DFT results

formula, symmetry, system, functional, remark, result
the aqueous half-reaction [V(OH)(H2O)5]²⁺ + H⁺ + e⁻ ⇌ [V(H2O)6]²⁺, -, -, PBE0-D3(BJ)/SMD//B3LYP-D4 with 12 explicit outer waters, the method's mean absolute error on like measurements is 0.19 V, standard half-cell reduction potential versus SHE -0.04 V
gaseous (CH3)3CCCHC(O)C(CH3)3, -, -, ωB97M-V//ωB97X-D3(BJ), not checked against measurements, adiabatic ionization energy (AIE) 6.85 eV
a-SiN:H with 20 at.% H (Si44N62H26 model), -, "reaction Si-H + CH3OH → Si-OCH3 + H2 of one molecule with one Si-H bond, for one reaction site picked to give a low-energy transition state, where H bonded to 1 Si is displaced from Si bonded to 1 H and 3 N, breaking a 1.48 Å bond", PBE0-D3(BJ) on r2SCAN+rVV10 geometries, "barely checked against measurements; the glass is a bond-switching model; probably about 0.2 eV too low, to judge by coupled cluster on molecules", TS energy (relative to the isolated molecule and bare glass) 0.72 eV; E_a (from the molecule's lowest state next to the bond) 1.56 eV
gas-phase reaction ZnMe(OPh) → ZnMe + OPh, -, -, a collision-limit estimate on r2SCAN-D4//PBE0-D3(BJ), not checked against measurements, log10 of an upper bound on the high-pressure rate constant in s⁻¹ at 200 °C -14.6; log10 of an upper bound on the high-pressure rate constant in s⁻¹ at 300 °C -8.8; log10 of an upper bound on the high-pressure rate constant in s⁻¹ at 400 °C -4.8
the reaction cyclo[CH(SiCl3)CHCHCHCH]* → cyclo[CH(SiCl2)CHCHCHCH]* + Cl* on Si-terminated MnP-type RhSi(011) (axes b < a < c), -, -, harmonic transition-state theory on RPBE//rev-vdW-DF2, -, "log10 of the forward rate constant in s⁻¹ at 200 °C -0.8; log10 of the forward rate constant in s⁻¹ at 300 °C 1.8; log10 of the forward rate constant in s⁻¹ at 400 °C 3.5; log10 of the reverse rate constant in s⁻¹ at 300 °C, per site at unit coverages -5.8; common logarithm of the reaction probability per molecule striking the surface from the gas at 300 °C -14.0"
2H-tungsten diselenide, -, "H_i–Cl_Se complex, 2H polytype, at the measured lattice, charge 0, atom: Cl with 2 W at 2.54 Å and 2 Se at 2.93 Å, part of the defect", PBEsol ΔSCF on r2SCAN geometries, "such values missed their lab check, which had only other elements", Cl 2p binding energy minus that of chlorine substituting for selenium in charge state +1 -1.95 eV
"initially bare Al(100), after adsorbing 3.1 Cl per nm²", -, 1.27 nm² cell, RPBE//r2SCAN+rVV10, "a rebuilt layer, which a real surface needn't reach; r2SCAN+rVV10 missed its lab check on level shifts", work function (WF) 5.03 eV; shift in work function (ΔΦ) caused by the surface modification 0.79 eV
pair of neutral Cl and Ti atoms in vacuum, -, "pair energy minus the sum of the isolated-atom energies, lowest state found", scalar-relativistic PBE0, not checked against measurements, pair potential V(r) at r = 1.1 Å 48.74 eV; pair potential V(r) at r = 1.2 Å 31.60 eV; pair potential V(r) at r = 1.3 Å 19.58 eV; pair potential V(r) at r = 1.4 Å 11.41 eV; pair potential V(r) at r = 1.5 Å 5.778 eV; pair potential V(r) at r = 1.6 Å 1.942 eV
bare W(110), -, "reaction [C4H7O]* + Hf(NMe2)4 → NMe2* + [C4H7O]Hf(NMe2)3* (Hf(NMe2)4 = tetrakis(dimethylamido)hafnium) at a full inhibitor layer of butanal (bound by butanal → C4H7O* + ½ H2; 4.0 per nm²), less one molecule per cell,, 1.48 nm² cell", rev-vdW-DF2//r2SCAN+rVV10, not checked against measurements, energy of the transition state with respect to the separated reactants 0.70 eV; activation barrier relative to the adsorbed state 1.63 eV; energy of the adsorbed products relative to the separated reactants -0.56 eV
C vacancy near the interface of SiO2 on 4H-SiC(1-100), -, "on the 4H-SiC side, 5.6 Å from interface 1, site with 4 Si nearest neighbors", HISS, one site in one model; not converged with the cell's size; an unsure charge correction; the same calculation in HSE06 missed its lab check, thermodynamic charge-state transition energy (0/-3) measured from the valence band top of 4H-SiC 2.80 eV; thermodynamic charge-state transition energy (-3/-4) measured from the valence band top of 4H-SiC 3.01 eV
gaseous MnH(CO)5⁺, -, "doublet, cation of: pentacarbonylhydridomanganese", ωB97X-D3(BJ), -, Mn–H distance 1.546 angstrom; shortest Mn–C bond length (central atom to ligand) 1.910 angstrom; longest Mn–C distance from the central atom to a ligand 2.012 angstrom; smallest C–Mn–C valence angle 89 °; widest angle at manganese between two Mn–C bonds 172 °; minimum C-Mn-H angle 75 °
Nb, Im-3m, "Cu migration by the vacancy mechanism, on Nb's site, paired with a vacancy of Nb", optB86b-vdW on r2SCAN geometries, not checked against measurements, "barrier to long-range 3D migration 1.01 eV; highest saddle-point energy for solute jumps, relative to the most stable solute–vacancy pair 1.01 eV; solute–vacancy binding enthalpy at 0 K (positive when the pair is bound) 0.30 eV"